HSE gives Zn$_{3}$PI$_{3}$ (space group Pm) (ε_[100] = -3.6%, uniaxial) a theoretical E$_{gap}$ of 2.98 eV. HSE predicts that LuMn2Si2 (space group I4/mmm) has a net magnetic moment μ of 1.55 μB per atom. r²SCAN gives wurtzite CdO (space group P63mc) (+4.5% biaxial strain in the (10-10) plane) a lattice parameter c of 5.879 Å, a theoretical density of 6.450 g/cm3, a mean distance to the closest neighbouring atom of 2.207 Å, a shortest bond length from O to its first coordination sphere of 2.207 Å, a maximum distance from O to its first-shell neighbors of 2.225 Å and a strain component in the direction normal to (10$\bar{1}$0) of -6.838 %. When unstrained CdO (Fm-3m) is measured, the density is 8.15 g/cm³ (293 K, crystalline). MACE-MPA-0 (machine-learned potential) gives Ni2PtMn (space group P4/mmm) (remark: without LO-TO splitting) a highest-frequency Γ mode without LO–TO splitting of 247 cm-1. r²SCAN predicts that Pt$_{2}$NiGa (space group P4/mmm) (sheared by +2.25% between the [001] and [100] axes) has a minimum optical phonon frequency ω$_{min}$ at the Γ point (imaginary modes negative) of 71.28 cm-1. PET-OMAD-S (machine-learned potential) predicts that TaWVC3 (space group R3) has an E$_{f}$ of -0.26 eV/atom. r²SCAN+D3(BJ)-ATM gives SrGaAlTe$_{2}$S$_{2}$ (space group Pnc2) an electron effective mass m* of 0.35 mₑ. r²SCAN predicts that TaNiP (space group P$\bar{6}$m2) (with the lattice vectors of HfNiP) (remark: doubtful) has an ω$_{p}$ (basal plane) of 1.629 eV.